Calculated properties

Compound & Symmetry & System & Method & Remark & Result \\
\hline
MgPb2S3 & Immm & - & TASK & - & calculated smallest direct gap 2.369 eV \\
HfSn2S3Se3 & P3m1 & - & PBEsol+SOC & - & hole mass (harmonic mean over directions) 0.285 m_e \\
MgHg5Se4Te2 & P3m1 & - & PET-OMAD-S (machine-learned potential) & - & lowest optical phonon at the zone centre (negative if imaginary) 13.18 cm⁻¹ \\
RbLiHgF6 & P312 & - & vdW-DF-C09 & - & elastic constant C33 34.32 GPa; elastic constant C44 14.18 GPa; Poisson's ratio (Hill average) 0.383; longitudinal speed of sound in a polycrystal 2.966 km/s; transverse speed of sound in a polycrystal 1.293 km/s; elastic Debye temperature 168.8 K \\
ScLu3Zr2 & P-62m & - & MS-B86bl & doubtful: it includes the strain energy of another functional's geometry & energy of formation 0.0 eV/atom \\
BaSeSO6 & R3 & ε_biax = -0.8% in the (0001) plane & HSE06+D3 & - & volume 22 Å³/atom \\
InAl4N2P3 & R3m & +3% biaxial strain in the (10-10) plane, other dimensions held & SevenNet-l3i5 (machine-learned potential) & - & lowest optical phonon at the zone centre (negative if imaginary) -111.7 cm⁻¹ \\
LaRu2B2 & Fddd & - & TM & - & volume 15 Å³/atom \\